Simulation summary

Within DFT-r2SCAN, the (311) surface of Hf2Zr6C5O4 (C2/m) is found to have a γ_surf of 1.48 J/m2.
the tetragonal TiP₂(1 0 0) surface (I4/mcm) was studied in DFT-r2SCAN, where its γ_surf equals 1.24 J/m2.
Within r²SCAN+rVV10, trigonal Zr₄C₃Bi₂ (P-3m1) is found to have an average volume per atom of 18.4 A^3/atom.
Within DFT-r2SCAN, K2LiTi4Si8O24 (P-1) is found to have a bulk modulus of 76 GPa.
Within DFT-r2SCAN, tetragonal MnGa₁₄SnAs₁₆ (I-42m) is found to have a bulk modulus of 70 GPa.
Within DFT-r2SCAN, orthorhombic LaPdGe₂ (Cmcm) is found to have a shear modulus G of 43 GPa and a Young's modulus E of 112 GPa.
Within DFT-r2SCAN, triclinic Cu₂WMoO₈ (P-1) is found to have a maximum atomic magnetic moment μ_max of 0.67 μB, a μ_0M_s of 0.00 T and an E(lowest non-FM order) − E(FM) of -18 meV per magnetic atom.
Within DFT-HSE06, paracelsian (BaAl₂Si₂O₈) is found to have a calculated band gap of 6.70 eV.
Within DFT-r2SCAN, the (10-2) surface of CdIn3GeN5 (P21) is found to have a γ_surf of 1.44 J/m2.
the orthorhombic Mo₃Sb₂O₁₂(1 0 1) surface (Pbcn) was studied in DFT-r2SCAN, where its valence band maximum below the vacuum level equals 6.82 eV.
alpha-Sr₂Cu(BO₃)₂ was studied in DFT-r2SCAN (remark: the magnetic order is undecided), where its maximum atomic magnetic moment μ_max equals 0.66 μB, its μ_0M_s equals 0.09 T and its E(lowest non-FM order) − E(FM) equals 0.0 meV per magnetic atom.
TaPt12Sn3 (R-3m) was studied in DFT-r2SCAN, where its crystallographic density D_x equals 18.48 g/cm³, its energy relative to competing phases equals 25 meV atom⁻¹, its cohesion energy equals 5.83 eV/atom and its DOS at E_F equals 0.23 per eV per atom.
tetragonal Cu₆InGe (P4/mmm) was studied in DFT-r2SCAN, where its shear modulus G equals 47 GPa and its Young's modulus E equals 126 GPa.
Within HSE06, as a correction to r²SCAN+rVV10, the tetragonal BiTa₆O₁₀(AsO₄)₅(0 0 1) surface (P-4) (against: Si) is found to have an ionization energy (HSE06) of 10.73 eV and an electron affinity χ calculated with HSE06 of 7.67 eV.
monoclinic Cs₂Sc₄O₇ (P2₁/c) was studied in DFT-r2SCAN, where its net spin moment equals 0.00 Bohr magnetons per atom.
Within DFT-HSE06, Si39C41 (C2) is found to have a calculated band gap of 2.11 eV.